First-principles data

At the SOGGA11 level, PbSn3Se3S in Amm2, no. 38 (remark: doubtful: the cell and its end members may not have kept one structure) shows a ΔH_mix relative to PbSn3Se4 (Cmmm) and PbSn3S4 (Cmmm) of 2.410 meV per atom.